compound & space group & case & method & remark & result \\
\hline
In2 O3 Te1 & Pma2, No. 28 & - & rVV10 & - & electronic DOS in a window of about ±0.4 eV centered on the Fermi energy 0.049 states/eV per atom \\
Nb1 Re1 Se8 W2 & P3m1, No. 156 & - & r2SCAN & - & electronic DOS in a window of about ±0.4 eV centered on the Fermi energy 0.290 states/eV per atom; degree of spin polarisation around E$_{F}$ 38.59 %; largest on-site spin moment 0.698 μ_B \\
Ba4Bi3 & I-43d & - & r2SCAN & doubtful & electronic DOS in a window of about ±0.4 eV centered on the Fermi energy 0.629 states/eV per atom \\
ordered PdSi$_{0.25}$Ge$_{0.75}$ & P2$_{1}$/m, No. 11 & at 3 GPa & r2SCAN & - & electronic DOS in a window of about ±0.4 eV centered on the Fermi energy 0.261 states/eV per atom \\
Hf2 O8 Si1 W1 & I$\bar{4}$m2, No. 119 & - & PBEsol & doubtful: a missing or small moment may come from starting with too little spin, or none & electronic DOS in a window of about ±0.4 eV centered on the Fermi energy 0.442 states/eV per atom \\
Nb2WMoSe8 & Imm2 & -1.5% biaxial strain in the (010) plane & GFN1-xTB (tight binding) & - & electronic DOS in a window of about ±0.4 eV centered on the Fermi energy 0.583 states/eV per atom \\
Cd3 Mg1 Se6 Sn2 & P4mm, No. 99 & - & vdW-DF-cx & doubtful: the average over energy may be far from the value at the Fermi level itself, and can even change the other way & electronic DOS in a window of about ±0.4 eV centered on the Fermi energy 0.196 states/eV per atom \\
Fe3 Ge6 Hf1 Mn3 & P2, No. 3 & +2% uniaxial strain along [100] & PBEsol & - & electronic DOS in a window of about ±0.4 eV centered on the Fermi energy 0.711 states/eV per atom; degree of spin polarisation around E$_{F}$ -26.39 %; largest on-site spin moment 1.911 μ_B; energy relative to the unstrained structure 4.341 meV atom⁻¹; tension-positive uniaxial stress 5.165 GPa \\
C3 Hf2 Zr1 & P2$_{1}$/m, No. 11 & - & revTPSS & - & electronic DOS in a window of about ±0.4 eV centered on the Fermi energy 0.146 states/eV per atom \\
ordered W$_{0.5}$Mo$_{0.5}$N & Cm, No. 8 & - & r2SCAN & - & electronic DOS in a window of about ±0.4 eV centered on the Fermi energy 0.374 states/eV per atom \\
ordered Ta$_{5}$Ge$_{1.5}$Si$_{1.5}$ & Fmm2, No. 42 & +2% uniaxial strain along [100] & PBE & - & electronic DOS in a window of about ±0.4 eV centered on the Fermi energy 0.387 states/eV per atom; energy relative to the unstrained structure 5.386 meV atom⁻¹; tension-positive uniaxial stress 5.389 GPa \\
Co3 Ni1 Si8 & Pm$\bar{3}$m, No. 221 & -4.5% biaxial strain in the (110) plane & PW91 & - & electronic DOS in a window of about ±0.4 eV centered on the Fermi energy 0.273 states/eV per atom \\
Al4 C5 Hf1 Zr1 & R3m, No. 160 & -3% biaxial strain in the (0001) plane & r²SCAN+rVV10 & - & electronic DOS in a window of about ±0.4 eV centered on the Fermi energy 0.148 states/eV per atom \\
TaSn4S9Se & P3m1 & - & PBE+D3(BJ) & - & electronic DOS in a window of about ±0.4 eV centered on the Fermi energy 0.153 states/eV per atom \\
Pt1 S1 Se1 & P3m1, No. 156 & - & PBE+D3(BJ) & - & electronic DOS in a window of about ±0.4 eV centered on the Fermi energy 0.219 states/eV per atom \\
Co1 Ru1 Si2 V2 & Pmn2$_{1}$, No. 31 & +1.2% shear strain between [010] and [001] & PBE & - & electronic DOS in a window of about ±0.4 eV centered on the Fermi energy 0.921 states/eV per atom; energy relative to the unstrained structure 0.582 meV atom⁻¹; shearing stress (τ) 1.212 GPa \\
ordered Ta$_{0.5}$Nb$_{0.5}$C & P$\bar{6}$, No. 174 & -1.2% biaxial strain in the (0001) plane & PBEsol & - & electronic DOS in a window of about ±0.4 eV centered on the Fermi energy 0.479 states/eV per atom; energy relative to the unstrained structure 3.809 meV atom⁻¹; average in-plane stress (tensile positive) -4.668 GPa \\
Mo1 Nb1 Se8 W2 & P$\bar{6}$m2, No. 187 & -4.5% biaxial strain in the (0001) plane, other dimensions held & GFN1-xTB (tight binding) & - & electronic DOS in a window of about ±0.4 eV centered on the Fermi energy 0.314 states/eV per atom; energy relative to the unstrained structure 43.20 meV atom⁻¹; average in-plane stress (tensile positive) -8.812 GPa \\
Mo1 N4 Ti4 V3 & Pmm2, No. 25 & +3% biaxial strain in the (010) plane & LDA & - & electronic DOS in a window of about ±0.4 eV centered on the Fermi energy 0.769 states/eV per atom \\
BaSrHg10 & P6/mmm & on the lattice of BaSrAu10 & PBEsol & - & electronic DOS in a window of about ±0.4 eV centered on the Fermi energy 0.337 states/eV per atom \\
O12 Re1 W3 & Cm, No. 8 & at 5 GPa & LDA & - & electronic DOS in a window of about ±0.4 eV centered on the Fermi energy 0.117 states/eV per atom \\
C2 Ti1 V1 & Fd$\bar{3}$m, No. 227 & - & r2SCAN & - & electronic DOS in a window of about ±0.4 eV centered on the Fermi energy 0.394 states/eV per atom \\
C1 Mn1 O2 Sr1 & Pmmm, No. 47 & -1% uniaxial strain along [100] & r2SCAN & - & electronic DOS in a window of about ±0.4 eV centered on the Fermi energy 0.157 states/eV per atom; largest on-site spin moment 2.552 μ_B \\
Nb1 S8 W3 & Pmm2, No. 25 & -2.4% uniaxial strain along [001] & GFN1-xTB (tight binding) & - & electronic DOS in a window of about ±0.4 eV centered on the Fermi energy 0.308 states/eV per atom; energy relative to the unstrained structure 5.211 meV atom⁻¹; tension-positive uniaxial stress -4.236 GPa \\